RPBE//rev-vdW-DF2 run on SiH4 adsorbed on Ni(111) (remark: the same calculation in rev-vdW-DF2 missed its lab check; some starts fell apart, so it may be short-lived) finished: adsorption energy (negative if bound) = -1.00 eV
rev-vdW-DF2//r²SCAN+rVV10 run on H2O2 adsorbed on bare Si(100), with buckled dimers (p(2×2)), coverage 0.85 per nm², intact (remark: the same calculation in r2SCAN+rVV10 missed its lab check; at best metastable, as a reacted form is lower in r2SCAN+rVV10) finished: adsorption energy (negative if bound) = -0.92 eV